Compound  Space group  System  Method  Remark  Result  measured
tetragonal CoNiC2  P4/mmm  same cell size and shape as CoNiB2  DFT-PBEsol  -  net spin moment 0.2 μB per atom  -
rhombohedral La2FeAlO6  R-3  +1.2% axial strain in the [1-100] direction  DFT-PBEsol  doubtful: the cells may be in different spin or electronic states, so their differences needn't come from the stated change  length of lattice vector c 13.23 Å; density 6.619 g/cm³; average nearest-neighbor distance 2.012 Å; minimum first-shell distance around O 1.898 Å; maximum distance from O to its first-shell neighbors 2.019 Å; average transverse strain 1.381 %  -
chalcopyrite BeSnAs2  -  +1% axial strain in the [110] direction  DFT (LDA)  -  mean atomic volume 22 Å^3/atom  -
trigonal Zr2Nb4C3N3  P3m1  same cell size and shape as Ta2Nb4C3N3  vdW-DF  -  calculated band-gap energy 0.0 eV  -
hexagonal AlB7N8  P-6m2  -  PBE+D3(BJ)  -  calculated band-gap energy 2.4 eV  -
β-iron monoboride  Pnma  -  DFT-PBEsol  -  net spin moment 0.6 μB per atom  saturation moment per atom 0.56 μB (FeB type, bulk magnetic measurements)
cubic Cu2NiIn  F-43m  -  PET-OMat-S (machine-learned potential)  -  C11 126.1 GPa; C12 128.7 GPa; C44 65.40 GPa  -
tetragonal TiWAl6  P4/mmm  -  DFT (r2SCAN)  -  mean atomic volume 15 Å^3/atom  -